Calculated properties

- Nb$_{3}$Te/diamond(110) Schottky contact: r²SCAN with HSE06 band edges (remark: this method failed its lab check) n-type SBH 4.42 eV, p-type SBH 0.88 eV
- SrTiO$_{3}$–YScO$_{3}$ heterointerface on a (001) SrTiO$_{3}$ substrate: a dielectric-dependent hybrid+SOC valence band step from YScO$_{3}$ to SrTiO$_{3}$ 0.315 eV, theoretical energy gap of SrTiO$_{3}$ 3.447 eV, theoretical energy gap of YScO$_{3}$ 6.835 eV
- KLaO$_{2}$(10$\bar{1}$4) (R$\bar{3}$m) with a Hf$_{5}$Te$_{4}$(110) (I4/m) overlayer: r²SCAN+rVV10 (remark: this method failed a lab check: work of separation) interface separation energy 1.06 J m⁻²
- BN(110) (F$\bar{4}$3m) with a Ta$_{3}$S$_{2}$(010) (Aem2) overlayer: r²SCAN+rVV10 (remark: this method failed a lab check: work of separation) interface separation energy 0.29 J m⁻²
- Si0.53125Ge0.46875/Ge on Si(001): HSE06+SOC conduction band step from Si$_{0.53125}$Ge$_{0.46875}$ to Ge 0.229 eV, valence band step from Ge to Si$_{0.53125}$Ge$_{0.46875}$ -0.573 eV, theoretical energy gap of Si$_{0.53125}$Ge$_{0.46875}$ 0.799 eV, theoretical energy gap of Ge 0.455 eV
- ZrGa$_{2}$/AlGaN$_{2}$(0001) Schottky contact: r2SCAN specific interface energy γ$_{i}$ 1.34 J m⁻²
- Ta(110) on TiO2-ended SrTiO3(001) (cubic perovskite structure): r²SCAN+rVV10 interface distance d$_{int}$ 1.14 Å
- Mo$_{8}$P$_{5}$/InAs(001) Schottky contact: r²SCAN with HSE06 band edges (remark: this method failed its lab check) n-type SBH -0.30 eV, p-type SBH 0.55 eV
- InGaSb$_{2}$(100) (P$\bar{4}$m2) [zincblende (110)] with a Ti$_{4}$O$_{5}$(001) (I4/m) overlayer: r²SCAN+rVV10 (remark: this method failed a lab check: work of separation) interface separation energy 0.95 J m⁻²
- NdZn(110) (Pm$\bar{3}$m) with a Mo$_{2}$C(010) (Pbcn) overlayer: r²SCAN+rVV10 interface separation energy 3.56 J m⁻², shortest interfacial contact distance 2.42 Å, contact potential difference 0.97 eV
- Ni$_{3}$Ge/diamond(110) Schottky contact: r2SCAN specific interface energy γ$_{i}$ 4.20 J m⁻²
- Ni(111) (Fm$\bar{3}$m) with a BaNb$_{7}$O$_{9}$(001) (P4/mmm) overlayer: r²SCAN+rVV10 interface separation energy 1.60 J m⁻², shortest interfacial contact distance 2.42 Å, contact potential difference -2.00 eV
- Fe$_{3}$Al$_{2}$Si$_{4}$(001) (Cmcm) with a Ti$_{3}$SiC$_{2}$(0001) (P6$_{3}$/mmc) overlayer: r²SCAN+rVV10 interface separation energy 4.33 J m⁻², shortest interfacial contact distance 2.47 Å, contact potential difference 0.23 eV
- Cd$_{0.1875}$Mg$_{0.8125}$S$_{0.8125}$Se$_{0.1875}$–Al$_{0.6875}$Ga$_{0.3125}$As$_{0.875}$P$_{0.125}$ heterointerface on a (110) Ge substrate: HSE06+SOC (remark: this method failed a lab check: barrier for electrons) conduction band step from Cd$_{0.1875}$Mg$_{0.8125}$S$_{0.8125}$Se$_{0.1875}$ to Al$_{0.6875}$Ga$_{0.3125}$As$_{0.875}$P$_{0.125}$ 0.141 eV
- CrB/β-Ga$_{2}$O$_{3}$(001) Schottky contact: r²SCAN with HSE06 band edges (remark: this method failed its lab check) n-type SBH 0.38 eV, p-type SBH 3.81 eV
- In(101) deposited on fluorite-type CaF$_{2}$(110): r²SCAN+rVV10 (remark: this method failed a lab check: a work of adhesion's change between two substrates) work of interfacial separation per unit area 0.42 J m⁻², adhesion energy W$_{ad}$ (capped at twice the metal's surface energy) 0.42 J m⁻², wetting angle 101 deg
- Fd-3m Si(111) on I-42d MgGeAs2(110): r²SCAN+rVV10 with HSE06 band edges valence band step from MgGeAs$_{2}$ to Si 0.41 eV, conduction band step from MgGeAs$_{2}$ to Si 0.01 eV
- SiGe(110) (F$\bar{4}$3m) with a Zr$_{5}$Te$_{4}$(100) (I4/m) overlayer: r²SCAN+rVV10 (remark: this method failed a lab check: work of separation) interface separation energy 1.34 J m⁻²
- Cmcm YSi(001) on P63mc BeO(10-10): r²SCAN+rVV10 with HSE06 band edges (remark: this method failed a lab check: a barrier's change between two metals on one substrate) n-type SBH 4.04 eV, p-type SBH 5.55 eV
- AgInS$_{2}$(110) (I$\bar{4}$2d) with a GaAs(110) (F$\bar{4}$3m) overlayer: r²SCAN+rVV10 interface separation work (W$_{sep}$) 1.38 J m⁻², shortest interfacial contact distance 2.31 Å, interface dipole -0.24 eV
- Mo2N on AlN(0001): r²SCAN with HSE06 band edges (remark: this method failed its lab check) n-type SBH 2.95 eV, p-type SBH 2.65 eV
- Pt$_{3}$Si/AlN(0001) Schottky contact: r²SCAN with HSE06 band edges (remark: this method failed its lab check) n-type SBH 3.06 eV, p-type SBH 2.55 eV
- Fm-3m TiC(100) on I4/mmm Nd2O2Te(103): r²SCAN+rVV10 (remark: this method failed a lab check: work of separation) interface separation energy 0.96 J m⁻²
- In(101) deposited on rhombohedral perovskite-type LaAlO$_{3}$(11$\bar{2}$0): r²SCAN+rVV10 interface distance d$_{int}$ 2.29 Å